{"compound": "H-terminated Si(100)-(2×1) (one H per dimer atom) vs. a-SiO2 (4.1 OH/nm²)", "system": "initial uptake of Mo(CO)6 with no inhibitor, precursor partial pressure 10 Pa", "method": "transition-state theory on rev-vdW-DF2//r²SCAN+rVV10 (no better than guessing on published processes)", "remark": "this method missed its lab check on sticking probabilities; first steps on ideal surfaces, not a film's selectivity; one patch of a glass that a learned potential made; the slab has a lower form; this approach missed its lab check on selectivity", "log10 of the uptake rate on H-terminated Si over that on SiO2 (150 °C)": -5.0, "log10 of the uptake rate on H-terminated Si over that on SiO2 (250 °C)": -3.8, "log10 of the uptake rate on H-terminated Si over that on SiO2 (350 °C)": -3.0}